First-principles data

When the gas-phase reaction MoOCl4 + HOSiH2OSiH2OH → Mo(OSiH2OSiH2OH)(OH)Cl4 (second reactant: a molecular model of a pair of neighbouring silanols; surface modeled: silica) is calculated with PW6B95-D3(BJ)//ωB97X-D3(BJ) (ωB97X-V for some structures) (remark: not checked against measurements; a proton relay through the neighboring OH wasn't searched, and can be far lower), the activation enthalpy at 298 K relative to the separated reactants on the singlet surface is 81.7 kJ mol⁻¹.
We ran PBEsol on the band of the umbrella of CH3 bonded to Si (3 modes per cell) at the reacting site after the step O-H* + SiMe3(NMe2) → O-SiMe3* + HNMe2 on hydroxylated bixbyite In2O3(111), with 3.4 bridging OH per nm² (1.8 nm² cell) (remark: not checked against measurements; the product may have lower forms) and found that its integrated IR absorption intensity per cell, polarised along the surface normal is 19 km/mol.
We ran r2SCAN+rVV10 on B:HfO$_2$ in the non-polar Pbcn phase, with B on 12.5% of cation sites and compensating V_O on 3.12% of O sites (zero external stress, random alloy modelled by one Hf$_{28}$B$_4$O$_{62}$ SQS) and found that its cell volume normalized per cation site is 35.66 Å3.
When the reaction Ga(C2H5)3(g) → Ga(C2H5)2* + C2H5* (dissociative adsorption) at the two atoms of one dimer (bare As and bare As) on clean (001) surface of GaAs in the c(4×4)β structure (dimer located midway along its block, lateral cell area 1.28 nm²) is calculated with r2SCAN+rVV10 (remark: not checked against measurements), the pre-reaction adsorption energy, negative when bound is -0.82 eV and the reaction energy from separated reactants to product is -1.56 eV.
We ran r2SCAN on layered hexagonal (held flat) AlN with Yb on 8.33% of the cation sites (stress-free, one quasi-random Al44Yb4N48 cell) (remark: not checked against measurements) and found that its E − E$_{wz}$ is 215.9 meV per formula unit.
When the reaction TiCpCl* → TiCl* + (Cp)* on Si-terminated C54-TiSi2(111) is calculated with harmonic transition-state theory on RPBE//rev-vdW-DF2 (remark: the saddle is mainly another motion than the bond's breaking), the 200 °C forward rate constant, log10(k/s⁻¹) is 1.2, the 300 °C forward rate constant, log10(k/s⁻¹) is 3.3 and the 400 °C forward rate constant, log10(k/s⁻¹) is 4.8.
When the scission of the Si-N bond of Si(NH$_2$)$_2$F-NHSiH$_3$ (a Si3N4 model cluster) by HF$_2$⁻ in aqueous solution (3 additional explicit water molecules, 1 M etchant, associative pathway, not the lowest path found) is calculated with PBE0-D3(BJ)/SMD//B3LYP-D4 (remark: this method missed its lab check; ωB97M-V's Si-N barriers are far below those from measured etch rates), the activation free energy at 25 °C (largest rise from the reactants or any earlier minimum) is 61.6 kJ mol⁻¹.
When vacancy-compensated Mg-doped Pca2₁ Hf$_{0.5}$Zr$_{0.5}$O$_2$, Mg on 6.25% of cation sites and vacancies on 3.12% of O sites ((111) layer strained biaxially by 0%, random alloy modelled by a single Hf$_{15}$Zr$_{15}$Mg$_2$O$_{62}$ SQS, no domain walls, long axis as 1 and polarization direction as 3, fluorite taken as the nonpolar reference) is calculated with PBEsol (remark: not checked against measurements), the e33 is -0.89 C m⁻², the e31 is -0.72 C m⁻², the e32 is -1.12 C m⁻², the e15 is -0.02 C m⁻² and the e24 is 0.72 C m⁻².
We ran r2SCAN+rVV10 on wurtzite Al0.67Sc0.33N with Ti on 2.08% of the cation sites and C on 2.08% of the anion sites (stress-free, one quasi-random Al31Sc16TiCN47 cell) and found that its average Born effective charge of Al perpendicular to the c axis is 2.66 e, its mean Z*$_∥$(Al), parallel to c is 2.79 e, its average Born effective charge of Sc perpendicular to the c axis is 3.00 e, its mean Z*$_∥$(Sc), parallel to c is 3.26 e, its average Born effective charge of Ti perpendicular to the c axis is 3.15 e and its mean Z*$_∥$(Ti), parallel to c is 2.88 e.
When Zn on B's site in zinc-blende BN (in its lowest form at each charge) is calculated with HSE06 (remark: not checked against measurements), the ΔV$_{rel}$ (q = -1, E$_F$ = E$_V$) is 9.9 Å3, the relaxation volume in charge state -1 with the Fermi level at the conduction band minimum is 9.4 Å3, the strain derivative of the defect formation energy, dE_f/dε, for biaxial tension in the (001) plane, q = -1, E$_F$ at the VBM is -391 meV/% and the slope of defect formation energy vs. tensile strain, uniaxial stress along [110], charge -1, Fermi level at the valence band edge is -197 meV/%.
We ran r2SCAN+rVV10 on SiH$_4$/a-InGaZnO$_4$ with 6.9 surface OH groups per nm² (molecular adsorbate, areal density 0.86 nm⁻²) (remark: one small patch, and a learned potential made the glass; the surface is metastable, as it has a lower form) and found that its shortest nonbonded H···Ga distance between adsorbate H and surface Ga is 2.47 angstrom and its maximum change in Si–H bond length upon adsorption is -0.008 angstrom.
We ran PBEsol on polar orthorhombic HfO$_2$ (space group Pca2_1) with 6.25% of the cations replaced by V and 3.12% of the anions replaced by N (zero stress, single Hf$_{30}$V$_2$O$_{62}$N$_2$ SQS, homogeneous polarization switching via the tetragonal phase) (remark: not checked against measurements) and found that its ferroelectric switching barrier is 70.8 meV per formula unit, its energy difference between the reversed and initial states at fixed dopant positions is 7.4 meV per formula unit and its spontaneous polarization P$_s$ (half the switched charge along c) is 50.6 μC/cm².
When one Au atom on free-standing pristine monolayer 1H-MoSe2 (at the transition state for passing through) is calculated with r2SCAN+rVV10, the deformation energy of the sheet is 5.77 eV.
We ran r2SCAN on HSE06 geometries on Ga on Si's site next to N on O's site in α-quartz SiO2 [P3221] (charge +1, spin 1/2, about C1 symmetry, nucleus: Si with 3 O at 1.59 to 1.63 Å and 1 N at 1.82 Å, 1.82 Å from the atom with the most spin) (remark: the isotropic part lacks core polarization) and found that its Si-29 contact hyperfine constant is 19.8 MHz and its anisotropic ²⁹Si hyperfine constant b (A∥ = a + 2b) is -1.05 MHz.
We ran RPBE//rev-vdW-DF2 on the reaction SiBr2N(CH3)2* → N(CH3)2* + SiBr2* on Si-terminated ZrSi2(021) (axes c < a < b) (remark: not checked against measurements) and found that its surface reaction energy ΔE, each adsorbate in its own cell is -0.52 eV.
We ran RPBE on NiAl [Pm-3m] (in uniaxial strain normal to (100), lateral lattice held) and found that its true stress σ at a tensile strain of 18% is 19.5 GPa.
We ran LDA on perovskite CaTiO$_3$ with 1 Ti replaced by Hf in a supercell of 8 formula units (stress-free, space group P1, pseudocubic axes a ≤ b ≤ c, single domain at 0 K and fixed strain) (remark: the same calculation in r2SCAN+rVV10 missed its lab check; functionals disagree on how polar it is; the cell is polar, so this may be a frozen ferroelectric's response; r2SCAN+rVV10 overestimates undoped CaTiO3's permittivity) and found that its mean static relative permittivity is 210, its a-axis static dielectric constant is 192, its static dielectric tensor component ε$_{bb}$ is 265 and its static relative permittivity along the c axis is 172.
We ran LDA on Ga-substituted wurtzite Al$_{0.67}$Sc$_{0.33}$N (16.7% cation-site substitution) ((0001) layer biaxially strained by -2%, one Al$_{24}$Sc$_{16}$Ga$_8$N$_{48}$ quasirandom cell, no configurational averaging) (remark: not checked against measurements) and found that its κ$_⊥$ (static, perpendicular to c, fixed strain) is 9.90 and its ε$_{zz}$ (static, z ∥ c) at constant strain is 12.21.
When vacancy-compensated Mg-doped Pca2₁ ZrO$_2$, Mg on 3.12% of cation sites and vacancies on 1.56% of O sites ((111) film, +3% biaxial strain, Zr$_{31}$MgO$_{63}$ SQS cell, homogeneous polarization switching via the tetragonal phase) is calculated with r2SCAN+rVV10 (remark: not checked against measurements; the polar phase is strongly distorted; the tetragonal structure is distorted; the reversed state isn't stable), the activation energy to reach the tetragonal phase is 12.5 meV per formula unit.
We ran binary-encounter-Bethe (BEB) theory on Hartree-Fock orbitals with an ωB97M-V threshold on gaseous MoF5(SH) (name: pentafluoro(sulfanyl)molybdenum) (remark: not checked against measurements; Hartree-Fock's electronic state may differ from DFT's) and found that its electron-impact ionization rate constant (Maxwellian EEDF, T$_e$ = 2 eV) is 7.9e-17 m³/s, its electron-impact ionization rate constant (Maxwellian EEDF, T$_e$ = 3 eV) is 8.2e-16 m³/s, its electron-impact ionization rate constant (Maxwellian EEDF, T$_e$ = 5 eV) is 7e-15 m³/s and its electron-impact ionization rate constant (Maxwellian EEDF, T$_e$ = 10 eV) is 4.9e-14 m³/s.
We ran LDA on Lu,Ta-codoped polar orthorhombic ZrO$_2$ (Pca2₁) with 12.5% Lu and 12.5% Ta on the cation sites (unstressed, one Zr$_{24}$Lu$_4$Ta$_4$O$_{64}$ SQS, +P to −P along the lowest unconstrained path located, 32 f.u. switched) (remark: not checked against measurements) and found that its ferroelectric switching barrier is 30.0 meV per formula unit.
When the reaction GaCl* + 2 F* → Ga vacancy + GaF2Cl(g) at a top Ga atom (originally bonded to 5 F) on GaF$_3$(01-12), fivefold site (2.01 nm^2 surface supercell) is calculated with HSE06-D3(BJ)//r2SCAN+rVV10 (remark: not checked against measurements; a state may be metastable), the desorption energy of the volatile etch product is 3.86 eV.
When Mo(CO)6 adsorbed on a full inhibitor layer of octylphosphonic acid (bound by OctPO3H2 → PC8H18O3* + ½ H2; 5.4 per nm²) on bare W(110) slab (simulation cell cross-section 1.48 nm²) is calculated with r2SCAN+rVV10, the shortest distance from the molecule's C to an inhibitor's H is 2.76 angstrom, the Mo height of the precursor above the pristine layer's top heavy atom is 2.2 angstrom and the net charge of the adsorbed molecule by Bader charge analysis is -0.13 e.
We ran transition-state theory on optB88-vdW//r2SCAN+rVV10 (no better than guessing on published processes) on the initial uptake of tricarbonyl(trimethylenemethane)ruthenium after the inhibitor trimethoxy(propyl)silane (100 Pa; a layer with a one-molecule gap in each cell wherever it stays) on bare Ru(0001) versus hydroxylated monoclinic ZrO$_2$(-111), with 4.5 bridging OH per nm² (10 Pa precursor partial pressure) (remark: r2SCAN+rVV10 missed its lab check on sticking probabilities; first steps on ideal surfaces, not a film's selectivity; the limits are for a further step that takes 1 s or no time; this approach missed its lab check on selectivity; uptake on Ru(0001) may be too high; uptake on ZrO2 may be too low) and found that its log10 uptake-rate ratio, Ru(0001) over ZrO$_2$, at 150 °C (lower bound) is 0.0, its log10 uptake-rate ratio, Ru(0001) over ZrO$_2$, at 250 °C (lower bound) is 3.4, its log10 uptake-rate ratio, Ru(0001) over ZrO$_2$, at 350 °C (lower bound) is 3.5, its upper limit of log10 of the uptake rate on Ru(0001) over that on ZrO$_2$ at 150 °C is 11.3, its upper limit of log10 of the uptake rate on Ru(0001) over that on ZrO$_2$ at 250 °C is 11.4 and its upper limit of log10 of the uptake rate on Ru(0001) over that on ZrO$_2$ at 350 °C is 10.2.
When Mo-terminated A15 Mo3Al(110) with a flat, clean surface (cut with its top layer 0.87 Å above the next (Mo) layer, termination variant 1, primitive surface cell) is calculated with LAK + Boltzmann transport (remark: the same calculation in r2SCAN missed its lab check on pure metals), the fraction of drift momentum lost in surface scattering, 1 - p (0 if specular) is 0.225, the resistivity size-effect coefficient per surface, Δρ × t, thick-film limit, average over current directions is 5.03 μΩ cm nm, the surface-scattering contribution to the resistivity–thickness product per surface, thick-film limit, current along [001] is 4.30 μΩ cm nm, the surface-scattering contribution to the resistivity–thickness product per surface, thick-film limit, current along [1-10] is 5.77 μΩ cm nm, the fraction of drift momentum lost in electron scattering, 1 - p, before relaxation (0 if specular) is 0.216 and the thickness-normalised excess resistivity Δρ·d for one surface of a thick film, 100% diffuse scattering is 22.39 μΩ cm nm.
When an O atom (bonded to 3 In and 1 Ga; 3.12 Å from the defect) at interstitial H (charge -1; as a hydroxyl; nearest metals Ga at 2.6 Å, In at 2.6 Å, In at 2.6 Å, In at 2.7 Å and In at 3.2 Å) in a-InGaO (In:Ga = 1:1) is calculated with LAK on r2SCAN geometries (remark: such values missed their lab check; a learned potential made the glass; it may ionize in a larger cell; metals trap two of the electrons, and in HSE06 such forms are almost never as stable as charge +1), the C_Q(¹⁷O) is -1.92 MHz.
When polar orthorhombic (Pca21) ZrO2 with Mn on 3.12% of the cation sites and compensating vacancies on 1.56% of the O sites (stress-free, one quasi-random Zr31MnO63 cell) is calculated with r2SCAN+rVV10, the mean atomic charge of Mn from Bader analysis is 1.50 e, the mean atomic charge of Zr from Bader analysis is 2.69 e and the mean atomic charge of O from Bader analysis is -1.35 e.
We ran B2GP-PLYP-D3(BJ)//ωB97X-D3(BJ) on the gas-phase ion-pair formation e⁻ + GaH2Me → GaH2⁺ + CH3⁻ + e⁻ (remark: not checked against measurements) and found that its thermochemical onset at 0 K is 10.18 eV.
We ran PBE0-D3(BJ)//ωB97X-D3(BJ) on the gas-phase bond fission of MoCl$_3$Br yielding MoCl$_2$Br + Cl (remark: not checked against measurements) and found that its bond dissociation energy (BDE) at 0 K is 3.44 eV.
We ran RPBE//rev-vdW-DF2 on Ru(chd) adsorbed on Ru(0001) (chd: 1,3-cyclohexadiene) (remark: the same calculation in rev-vdW-DF2 missed its lab check) and found that its formation energy w.r.t. Ru(s) + CH$_4$(g) + H$_2$(g) is 7.22 eV.
When the (111) surface plane of elemental silicon [Fd-3m, cubic] (slab: 28.3 Å, atomic plane spacing at cut: 2.36 Å, reconstruction cell: 3.85 × 6.66 Å) is calculated with r2SCAN (remark: may be a surface state), the ionization energy from the highest occupied level is 5.00 eV.
When HfCl4 adsorbed on a full inhibitor layer of benzoic acid (bound by PhCOOH + NH2* → C7H5O2* + NH3; 4.3 per nm²) on amorphous Si3N4 with 4.3 NH2 and 4.3 NH per nm² (1.16 nm² cell) is calculated with transition-state theory on optB88-vdW//r2SCAN+rVV10 (remark: not checked against measurements; one patch of a glass that a learned potential made; the slab has a lower form; with estimated vibrations), the log10 of the rate constant for non-dissociative desorption in s⁻¹ at 150 °C is 11.4, the log10 of the rate constant for non-dissociative desorption in s⁻¹ at 250 °C is 12.4 and the log10 of the rate constant for non-dissociative desorption in s⁻¹ at 350 °C is 13.0.